Calculated properties

* reaction Rh(cod)(Cp)* → Rh(Cp)* + cod* on Rh(211) precovered with 7.3 CO per nm², 1.78 nm² cell, cod: 1,5-cyclooctadiene: rev-vdW-DF2 (remark: this method missed its lab check on clean surfaces' barriers; an adsorbate's ring lies on the surface, and has nearly left its metal; the barrier may be far too high, as the path may not begin at the reactant's lowest pose; DFT didn't follow the whole path) barrier height from the adsorbed reactant to the transition state 1.12 eV